First-principles data

When the reaction TiCpCl3* → TiCl3* + (Cp)* on Al-terminated Al3Ti(110) precovered with 7.1 CH3 per nm² (simulation cell of 1.4 nm² in the surface plane) is calculated with harmonic transition-state theory on r²SCAN+rVV10//rev-vdW-DF2 (remark: the same calculation in rev-vdW-DF2 missed its lab check on clean surfaces' barriers; an adsorbed state may be short-lived; the layer has a lower arrangement that the search missed; the program warned about an electronic state; the layer rearranges into a lower form than its reference; the search may have missed a lower arrangement of the layer; the layer is metastable; only an estimate, as no saddle converged; may be too fast, as any rise to the separated fragments isn't counted), the log10 of the forward rate constant in s⁻¹ at 200 °C is -23.5, the log10 of the forward rate constant in s⁻¹ at 300 °C is -17.1 and the log10 of the forward rate constant in s⁻¹ at 400 °C is -12.6.